Computed values

Q: What does DFT-LDA give for substitutional nitrogen on the selenium site (site 4 of 7) in TiSn3SSe7 [P3m1, #156] (1/28 substitution) (remark: doubtful: the moment doesn't fit the electron count, so bands are partly filled on this k-mesh)?
A: The M_tot per cell is 0.883 Bohr magnetons and the largest atomic spin magnetic moment is 0.425 Bohr magnetons.

Q: What does DFT (r2SCAN) give for a neutral vacancy on the fluorine sublattice in LiBrF4 [I-4, #82] (periodic cell with 48 atoms)?
A: The M_tot per cell is 1 Bohr magnetons and the largest atomic spin magnetic moment is 0.352 Bohr magnetons.

Q: What does DFT (PBEsol) give for a neutral helium interstitial in BaCoS2O8 [C2/m, #12] (periodic cell with 36 atoms)?
A: The M_tot per cell is 9 Bohr magnetons and the largest atomic spin magnetic moment is 2.575 Bohr magnetons.

Q: What does DFT (PBEsol) give for Cd substituting for Al (next to 8 Al and 4 W) in Ti2WAgAl8 [P4mm] (1 in 16) (remark: doubtful: two programs disagree under PBEsol)?
A: The M_tot per cell is 0.000 Bohr magnetons.

Q: What does HISS give for F substituting for O (site 2 of 2) in Ba2CaRuO6 [I4/m] (1 in 18) (remark: not the ground state)?
A: The M_tot per cell is 7 Bohr magnetons and the largest atomic spin magnetic moment is 1.779 Bohr magnetons.

Q: What does hybrid DFT (HSE06) give for substitutional germanium on the indium site in MnAgIn2Te4 [I-42m, #121] (1/8 substitution)?
A: The M_tot per cell is 17.85 Bohr magnetons and the largest atomic spin magnetic moment is 4.438 Bohr magnetons.

Task: estimate the DFT-LDA result for substitutional mercury on the indium site (site 2 of 3) in ordered In0.375Al0.625P0.75As0.25 [Pm, #6] (1/6 substitution) (remark: doubtful).
Answer: M_tot per cell 0.001 Bohr magnetons and largest atomic spin magnetic moment 0.000 Bohr magnetons

Task: estimate the DFT (PBEsol) result for Cu substituting for Mg in MgCd3S4 [P3m1] (1 in 4) (remark: doubtful: the moment doesn't fit the electron count, so bands are partly filled on this k-mesh).
Answer: M_tot per cell 0.796 Bohr magnetons and largest atomic spin magnetic moment 0.282 Bohr magnetons

Q: What does r²SCAN+rVV10 give for substitutional molybdenum on the mercury site in cinnabar (HgS) (1/12 substitution) (remark: doubtful: the moment doesn't fit the electron count, so bands are partly filled on this k-mesh)?
A: The M_tot per cell is 2.222 Bohr magnetons and the largest atomic spin magnetic moment is 1.810 Bohr magnetons.

Task: estimate the MS2 result for substitutional tellurium on the tantalum site in M-YTaO4 [C2/c, #15] (1/4 substitution).
Answer: M_tot per cell 1 Bohr magnetons and largest atomic spin magnetic moment 0.186 Bohr magnetons

Task: estimate the DFT (PBEsol) result for Al substituting for Ni in NiBiF5 [C2/c] (1 in 4) (remark: not the ground state).
Answer: M_tot per cell 5 Bohr magnetons and largest atomic spin magnetic moment 1.457 Bohr magnetons

Q: What does DFT (r2SCAN) give for substitutional vanadium on the tin site in Cd2SnSe4 [I-4, #82] (1/5 substitution)?
A: The M_tot per cell is 1 Bohr magnetons and the largest atomic spin magnetic moment is 1.095 Bohr magnetons.

Task: estimate the DFT (r2SCAN) result for a neutral vacancy on the manganese sublattice in cubic perovskite CsMnCl3 (periodic cell with 40 atoms).
Answer: M_tot per cell 3.001 Bohr magnetons and largest atomic spin magnetic moment 4.459 Bohr magnetons

Q: What does DFT (PBEsol) give for substitutional strontium on the barium site in BaCeI4 [C2/c, #15] (1/4 substitution)?
A: The M_tot per cell is 5.071 Bohr magnetons and the largest atomic spin magnetic moment is 1.081 Bohr magnetons.

Q: What does DFT (r2SCAN) give for a neutral vacancy on the germanium sublattice (site 2 of 2) in LuGe2TaO8 [I-4, #82] (periodic cell with 24 atoms)?
A: The M_tot per cell is 4 Bohr magnetons and the largest atomic spin magnetic moment is 0.765 Bohr magnetons.

Q: What does hybrid DFT (HSE06) give for substitutional bismuth on the selenium site (site 1 of 2) in ε-InSe (1/16 substitution) (remark: doubtful)?
A: The M_tot per cell is 0.500 Bohr magnetons and the largest atomic spin magnetic moment is 0.171 Bohr magnetons.

Q: What does HLE17 give for substitutional lead on the aluminum site (site 1 of 2) in In4Al2P5As [Pmm2, #25] (1/4 substitution) (remark: doubtful: the moment doesn't fit the electron count, so bands are partly filled on this k-mesh)?
A: The M_tot per cell is 0.750 Bohr magnetons and the largest atomic spin magnetic moment is 0.099 Bohr magnetons.

In experiments on Mn (I-43m), the ordered moment is 0.5 μB (α, for Mn, neutron diffraction).
Task: estimate the DFT (r2SCAN) result for Mn [I-43m, #217] (remark: doubtful).
Answer: M_tot per cell 18.47 Bohr magnetons and largest atomic spin magnetic moment 4.250 Bohr magnetons

Task: estimate the GAM result for Cd6Zn2S2AsSe5 [P3m1] (far pair) (remark: doubtful: the moment doesn't fit the electron count, so bands are partly filled on this k-mesh).
Answer: M_tot per cell 1.557 Bohr magnetons and largest atomic spin magnetic moment 0.206 Bohr magnetons

Task: estimate the DFT (PBEsol) result for substitutional iridium on the cobalt site in Sr2CoTaO6 [Fm-3m, #225] (1/4 substitution).
Answer: M_tot per cell 12 Bohr magnetons and largest atomic spin magnetic moment 2.861 Bohr magnetons

Task: estimate the HLE16 result for a neutral argon interstitial in RaMnTeO6 [P312, #149] (periodic cell with 27 atoms).
Answer: M_tot per cell 9.002 Bohr magnetons and largest atomic spin magnetic moment 3.425 Bohr magnetons

Task: estimate the PBEsol+SOC result for Ir substituting for Be in BeTe [F-43m] (1 in 27) (remark: doubtful: the moment doesn't fit the electron count, so bands are partly filled on this k-mesh).
Answer: M_tot per cell 1.22 Bohr magnetons, largest atomic spin magnetic moment 0.569 Bohr magnetons and highest atom-resolved orbital moment m_L in absolute value 0.257 Bohr magnetons

Task: estimate the r²SCAN+rVV10 result for substitutional nickel on the boron site (next to 1 As and 3 P) in B7P2As3Sb2 [R3m, #160] (1/28 substitution) (remark: doubtful: the moment doesn't fit the electron count, so bands are partly filled on this k-mesh).
Answer: M_tot per cell 0.625 Bohr magnetons and largest atomic spin magnetic moment 0.328 Bohr magnetons

Task: estimate the PBEsol+SOC result for substitutional cobalt on the germanium site in orthorhombic MgGeN2 [Pna2_1, #33] (with 25% cobalt).
Answer: M_tot per cell 1.007 Bohr magnetons, largest atomic spin magnetic moment 0.789 Bohr magnetons and highest atom-resolved orbital moment m_L in absolute value 0.014 Bohr magnetons

Q: What does DFT (PBEsol) give for substitutional niobium on the plutonium site in SrPuO4 [R-3m, #166] (1/4 substitution)?
A: The M_tot per cell is 5 Bohr magnetons and the largest atomic spin magnetic moment is 2.273 Bohr magnetons.

Task: estimate the DFT (r2SCAN) result for substitutional tin on the aluminum site in Co2FeAl [Fm-3m, #225] (1/8 substitution).
Answer: M_tot per cell 41.07 Bohr magnetons and largest atomic spin magnetic moment 2.997 Bohr magnetons

Task: estimate the rMS-RPBEl result for a neutral I vacancy (site 2 of 2) in ThOI2 [R3m] (28-atom cell) (remark: doubtful).
Answer: M_tot per cell 0.498 Bohr magnetons and largest atomic spin magnetic moment 0.061 Bohr magnetons

Q: What does DFT (PBEsol) give for a neutral niobium interstitial in Li2BaNb2O7 [I4/mmm, #139] (periodic cell with 24 atoms) (remark: doubtful)?
A: The M_tot per cell is 0.123 Bohr magnetons and the largest atomic spin magnetic moment is 0.041 Bohr magnetons.

Q: What does r²SCAN+D3(BJ)-ATM give for substitutional magnesium on the platinum site in half-Heusler TiPtGe (1/8 substitution)?
A: The M_tot per cell is 2 Bohr magnetons and the largest atomic spin magnetic moment is 0.481 Bohr magnetons.

Task: estimate the DFT (PBEsol) result for a neutral vacancy on the germanium sublattice (site 2 of 2) in 4H-GeC [P6_3mc, #186] (periodic cell with 32 atoms) (remark: doubtful).
Answer: M_tot per cell 0.438 Bohr magnetons and largest atomic spin magnetic moment 0.240 Bohr magnetons

Q: What does DFT (PBEsol) give for Se substituting for N in CuPN2 [I-42d] (1 in 20)?
A: The M_tot per cell is 0.926 Bohr magnetons and the largest atomic spin magnetic moment is 0.170 Bohr magnetons.

Q: What does TASK give for substitutional carbon on the nitrogen site (site 2 of 4) in In2GaAl3N6 [R3, #146] (1/24 substitution)?
A: The M_tot per cell is 1 Bohr magnetons and the largest atomic spin magnetic moment is 0.314 Bohr magnetons.